DFT results

Crystal  System  Method  Remark  Result
COS on an initially clean (010) face of NiSi, orthorhombic Pnma cell, shortest axis b  molecularly adsorbed at 0.89 per nm²  rev-vdW-DF2  the thin slab distorts; the surface is metastable, as it has a lower form  closest bonding distance of adsorbate C to surface Si 1.91 Å
adsorbed SiClOC(CH3)(CHC(CH3)(O)) on CoSi2(110) with Co/Si termination  -  rev-vdW-DF2  -  shortest interfacial C–Si bond, adsorbate C to surface Si 1.93 Å; shortest interfacial O–Si bond, adsorbate O to surface Si 1.69 Å; shortest interfacial C–Co bond, adsorbate C to surface Co 2.16 Å; shortest interfacial Si–Co bond, adsorbate Si to surface Co 2.14 Å; shortest bond between an Si atom of the adsorbate and an Si atom of the surface 2.70 Å; d_max(C-C) within the adsorbate 1.53 Å